Simulation summary

We ran DFT-HSE06 on a silicon-on-gallium substitution (next to 2 N) in Ga4NAs3 in No. 38 (1 of 16 replaced) and found that its substitution energy E_sub is -0.34 eV. We ran DFT-r2SCAN on a titanium-on-vanadium substitution (site 2 of 2) in V4InC2As in No. 187 (1 of 16 replaced) and found that its substitution energy E_sub is -0.75 eV. We ran MACE-MPA-0 (machine-learned potential) on a nickel-on-copper substitution in Rh4CuAl3 in No. 47 (1 of 4 replaced) and found that its substitution energy E_sub is 0.32 eV. We ran BEEF-vdW on a tin-on-gallium substitution in Y2CuGa in No. 123 (1 of 8 replaced) (remark: doubtful: it includes the strain energy of another functional's geometry) and found that its substitution energy E_sub is -0.03 eV. When a barium-on-strontium substitution in distrontium cuprate in No. 71 (1 of 10 replaced) is calculated with DFT-PBEsol, the substitution energy E_sub is 0.52 eV. When a cadmium-on-copper substitution (site 3 of 3) in Cu2C3S3 in No. 2 (1 of 8 replaced) is calculated with DFT-PBEsol, the substitution energy E_sub is -0.22 eV. We ran DFT-HSE06 on a niobium-on-molybdenum substitution in W2MoAl in No. 40 (1 of 8 replaced) and found that its substitution energy E_sub is -0.22 eV. When Lu substituting for Sn in rock-salt SnSe in Fm-3m (1 in 16) is calculated with r2SCAN+SOC (remark: doubtful), the substitution energy E_sub is -3.03 eV.